DFT results

r2SCAN+rVV10 gives a P atom (bonded to 3 H, and to Ni of the surface) of intact adsorbed PH3 on bare, unpassivated (110) NiAl (at a coverage of 1.08/nm²) a shortest bond length P-H of 1.41 Å, a longest bond length P-H of 1.42 Å, a bond length P-Ni (to the surface) of 2.15 Å and a height above the adsorbate-free surface's top heavy atom of 2.2 Å. r2SCAN+rVV10 predicts that a P atom (bonded to 3 H, and to Zn of the surface) of intact adsorbed PH3 on bare a-InGaZnO4 surface (at a coverage of 0.86/nm²) (remark: one small patch, and a learned potential made the glass) has a shortest bond length P-H of 1.40 Å, a longest bond length P-H of 1.41 Å, a bond length P-Zn (to the surface) of 2.38 Å and a height above the adsorbate-free surface's top heavy atom of 0.7 Å.